With PET-OMAD-S (machine-learned potential), we obtain for a BaSe$_{3}$(001) slab (space group Cmcm) (5.8 Å slab) a surface energy of 0.18 J/m².

With DFT (r2SCAN), we obtain for a neutral Zn-on-C antisite in V4ZnC2S (space group P-6m2) (32-atom cell) a density of states within about 0.4 eV of the Fermi level of 0.602 states/eV per atom.